DFT results

When the gas-phase dissociative ionization e⁻ + MoCpH → MoH⁺ + Cp + 2 e⁻ is calculated with CCSD(T)//ωB97X-D3(BJ) (remark: not checked against measurements; a large triples correction; a ground state's spin is unsure), the 0 K thermochemical threshold energy is 10.89 eV.
We ran r²SCAN+rVV10 on a free-standing (011) film of 8 cation layers cut from polar orthorhombic (Pca21) ZrO2 (polar axis c, with 1 × (O replaced by 2 F) on each face per 38 Å² cell, faces named by its polarization as cut) (remark: not checked against measurements; the film left that phase as it relaxed, and what it became depends on the search) and found that its cation layer 7–8 spacing (numbering from the +P face) is 1.489 angstrom.
We ran ωB97M-V//ωB97X-D3(BJ) on gaseous MoO(OH)2 (name: dihydroxooxomolybdenum) (remark: not checked against measurements; a ground state's spin is unsure) and found that its ionisation energy (vertical) is 8.65 eV, its IE_ad is 8.00 eV, its EA (vertical) is 1.01 eV and its adiabatic EA is 1.28 eV.
When dissociative electron ionisation of an isolated CH$_{2}$CN molecule giving neutral CH$_{2}$C, N⁺ and 2 outgoing electrons (parent molecule: cyanomethyl radical) is calculated with r²SCAN-D4//ωB97X-D3(BJ) (remark: not checked against measurements), the 0 K thermochemical threshold energy is 21.49 eV.
We ran DD-r²SCAN on a scandium atom occupying a gallium lattice site in alpha-gallium nitride (lowest-energy structure taken separately for each charge) (remark: not checked against measurements) and found that its lowest eigenvalue of the elastic dipole tensor in charge state 0 (positive for lattice expansion) is 5.5 eV, its P$_{2}$ (q = 0), elastic dipole tensor eigenvalue with P$_{1}$ ≤ P$_{2}$ ≤ P$_{3}$ (positive for expansion) is 8.5 eV and its highest principal component of the elastic dipole tensor, P$_{max}$ (charge state 0, positive for expansion of the host) is 8.5 eV.
When a gallium atom occupying an aluminum lattice site in wurtzite aluminum nitride (charge 0, atom: Al with 4 N at 1.88 to 1.90 Å, 3.1 Å from the defect) is calculated with r²SCAN ΔSCF (remark: such values missed their lab check, which had only other elements), the Al 2p binding energy shift with respect to the pristine bulk is -0.03 eV, the initial-state component of the aluminum 2p XPS chemical shift, referenced to the defect-free host is -0.03 eV and the final-state term of the Al 2p CLS (referenced to the defect-free bulk) is 0.00 eV.
When a gadolinium atom occupying a lithium lattice site in LiNbO3-type lithium tantalate is calculated with DFT-r2SCAN (remark: this charge state isn't settled), the nearest-neighbor Gd-O distance (charge state +1) is 2.17 angstrom and the off-center displacement of Gd (charge state +1) is 0.40 angstrom.
We ran BEEF-vdW on rescaled rev-vdW-DF2 geometries on outward migration of atomic fluorine at the silicon-terminated (111) surface of NiSi$_{2}$ (2.0 at./nm² of F, subsurface-to-surface migration between the most stable sites, starting depth up to 2.58 Å) (remark: not checked against measurements; a whole plane shifted sideways, so it may depend on the slab's size; a lower route may have been missed) and found that its ZPE-uncorrected overall barrier is 0.74 eV.
When nitrogen interstitial migration in purple plague (space group Fm$\bar{3}$m, No. 225) (p(NH$_{3}$) = p(H$_{2}$) = 1 bar, assuming a dilute solution and no compound formation) is calculated with RPBE + harmonic transition-state theory on rescaled r²SCAN geometries and vibrations (remark: not checked against measurements), the base-10 logarithm of the permeability in atoms per meter per second at 100 °C is -10.0, the base-10 logarithm of the permeability in atoms per meter per second at 400 °C is 5.2 and the base-10 logarithm of the permeability in atoms per meter per second at 800 °C is 12.4.
We ran DFT-PBEsol on Pca2₁ HfO$_{2}$ with 6.25% Ce on the cation sites (film constrained in plane to the (111) net of the polar phase, biaxially strained by 0%, own lowest-energy orientation, alloy modeled by one Hf$_{30}$Ce$_{2}$O$_{64}$ SQS) (remark: not checked against measurements) and found that its ΔE vs. polar Pca21 film is 0.0 meV per formula unit.
We ran harmonic transition-state theory on optB88-vdW//rev-vdW-DF2 on the reaction Me-amd* + CH3CH2OH* → HMe-amd* + CH3CH2O* on Ru(0001) (HMe-amd: N,N'-dimethylacetamidine, Me-amd: N,N'-dimethylacetamidinate) (remark: the same calculation in rev-vdW-DF2 missed its lab check on barriers) and found that its 200 °C forward rate constant per site at unit coverages, log10(k/s⁻¹) is 10.6, its 300 °C forward rate constant per site at unit coverages, log10(k/s⁻¹) is 10.8, its 400 °C forward rate constant per site at unit coverages, log10(k/s⁻¹) is 10.9 and its log10 of the reverse rate constant in s⁻¹ at 300 °C, per site at unit coverages is 9.7.
We ran HSE06 on r²SCAN geometries on a Zn atom (bonded to 4 O; 3.60 Å from the defect) at interstitial H (charge -1; as a hydroxyl; nearest metals Zn at 2.5 Å, Zn at 2.7 Å, Zn at 2.8 Å, Ga at 2.9 Å and Ga at 3.0 Å) in amorphous Ga-Zn oxide (Ga:Zn = 1:2) (remark: such values missed their lab check; a learned potential made the glass; it may ionize in a larger cell; metals trap two of the electrons, and in HSE06 such forms are almost never as stable as charge +1) and found that its ⁶⁷Zn NMR quadrupolar coupling parameter C_Q is 23.9 MHz.